Compound & Symmetry & Case & Method & Remark & Result \\
\hline
Au$_{3}$BiKNa$_{2}$Sb & #160 & - & r²SCAN & - & atomic volume 26.9 Å³ per atom \\
Hg$_{2}$Se$_{5}$Sn$_{4}$Te & #156 & - & MACE-MPA-0 (machine-learned potential) & without LO-TO splitting & maximum zone-center phonon frequency (no LO-TO splitting) 135 1/cm \\
Ag$_{3}$CaSr$_{2}$ & #123 & - & GGA-PBEsol & without LO-TO splitting & maximum zone-center phonon frequency (no LO-TO splitting) 167 1/cm \\
Hg$_{2}$SeTe$_{2}$Zn & #44 & -3.6% axial strain along [100] at fixed cross-section & r²SCAN+D3(BJ)+SOC & - & energy relative to the unstrained structure 9.793 meV atom⁻¹; σ (uniaxial, tension positive) -2.949 GPa \\